Formula & System & Functional & WBI(Ru–O_carboxyl) & WBI(Ru–OH) & WBI_min(Ru–OH2) & Maximum Ru–OH₂ Wiberg bond index \\
\hline
[Ru(C$_{8}$H$_{5}$O$_{4}$)(OH)(H$_{2}$O)$_{4}$]⁺ cation in water & octahedral, doublet, ligand bound by 1 carboxyl O, protonated at carboxyl O; ligand, in any protonation state: phthalate & ωB97M-V/SMD//B3LYP-D4 with no outer waters & 0.44 & 0.76 & 0.27 & 0.35 \\